DFT results

Calculations on an In atom (neighbours O at 2.06, 2.07, 2.14, 2.16 and 2.34 Å; nearest metal In at 3.34 Å; 3.65 Å from the defect) at an O vacancy holding one H (charge 0; as H on metal; the missing O was bonded to 2 Ga and 1 Zn; nearest metals Ga at 1.7 Å, Zn at 1.9 Å, Ga at 1.9 Å, Ga at 2.9 Å and Zn at 3.5 Å) in amorphous mixed oxide of indium, gallium and zinc in the atomic proportions 1:3:2 with LAK on r²SCAN geometries (remark: a learned potential made the glass; this form is never the stable one in HSE06) yield a s-projected atomic spin population (PAW sphere) of 0.001 electrons, a p-projected spin density integrated over the atomic PAW sphere of 0.001 electrons and a d spin density integrated over the atom's PAW sphere of 0.000 electrons.
With HSE06 on r²SCAN geometries, we obtain for an O atom (neighbours Ga at 1.88 Å (which has 4 O), In at 2.07 Å (5 O), Ga at 2.14 Å (5 O), In at 2.42 Å (4 O); 3.25 Å from the defect) at an O vacancy (charge +1; the missing O was bonded to 1 In, 1 Ga and 1 Zn; nearest metals Zn at 1.9 Å, In at 2.1 Å, Ga at 2.1 Å, Ga at 3.1 Å and Zn at 3.7 Å) in low-density amorphous structure of InGaZnO4 at 4.75 grams per cubic centimetre (remark: a learned potential made the glass; this form is never the stable one in HSE06) a s-projected atomic spin population (PAW sphere) of 0.005 electrons and a p-projected spin density integrated over the atomic PAW sphere of 0.037 electrons.